Q: What does Boltzmann equation in r²SCAN give for GeSiO₄ [Cmmm] (temperature: 300, grain: 20)?
A: The r2SCAN BTE lattice thermal conductivity at 300 K, averaged over x, y and z is 52.57 W/(m·K), the worst-direction phonon thermal conductivity kph at 300 K (Boltzmann transport, r2SCAN) is 41.32 W/(m·K), the max-to-min anisotropy ratio of the phonon thermal conductivity at 300 K from r²SCAN BTE calculations is 1.66, the mean relative phonon linewidth at 300 K (BTE, r2SCAN) is 0.69 %, the wave-like tunneling fraction of the lattice thermal conductivity at 300 K from the Boltzmann transport equation with r2SCAN is 0.68 % and the r2SCAN orientationally averaged lattice thermal conductivity κ_lat for 20 nm grains at 300 K is 15.1 W/(m·K).

Task: estimate the r²SCAN+rVV10 result for Ca2PbS3 [P-3m1].
Answer: electron DOS mass 0.93 mₑ, hole density-of-states effective mass 0.46 mₑ, minimum CB to CB+1 separation ΔE_min around the CBM 0.14 eV, electron effective mass in the lightest direction 0.44 mₑ, electron effective mass in the heaviest direction 1.27 mₑ and abs(Ec↑ − Ec↓) 0.00 eV

Q: What does r²SCAN+rVV10 give for ZnInAsTe [R3m]?
A: The cell volume per atom is 28.2 Å^3/atom.

Task: estimate the HSE result for NaBaTiNbO₆ [R3m].
Answer: net magnetization 0.00 μ_B/atom

Task: estimate the r²SCAN result for Lu2BeO4 [Pnma].
Answer: density ρ 8.14 g cm⁻³, energy relative to the most stable decomposition products 42 meV/atom and E_coh 6.97 eV atom⁻¹

Task: estimate the Boltzmann equation in r²SCAN+U result for AgCu3O4 [P42/m] (remark: without scattering by spins).
Answer: lattice thermal conductivity anisotropy κ_max/κ_min at 300 K (r2SCAN+U) 1.2, lattice thermal conductivity along the least conductive direction at 300 K (r2SCAN+U) 19.28 W/(m·K) and orientation-averaged phonon thermal conductivity at T = 300 K from r²SCAN+U Boltzmann transport calculations 20.45 W/(m·K)

Q: What does r²SCAN+U, with HSE06's ε∞ give for Na₂MgMnF₆ [P2₁/c]?
A: The low-frequency dielectric constant is 9.0.

Task: estimate the r²SCAN result for Ti₃CdO [Pm3̄m].
Answer: density ρ 6.15 g cm⁻³, energy relative to the most stable decomposition products 59 meV/atom and density of states at the Fermi level 0.37 per eV per atom